Computed values

Crystal & Symmetry & Case & Method & Result \\
\hline
BiGaSe3 & P21/m & (001) surface, 20.0 Å film & HSE06 & calculated direct band gap 1.171 eV \\
Ga$_{2}$BN$_{2}$P & Imm2 & (1 0 0) face, thickness t = 8.0 Å & PBEsol+D3(BJ) & ionization potential 5.25 eV \\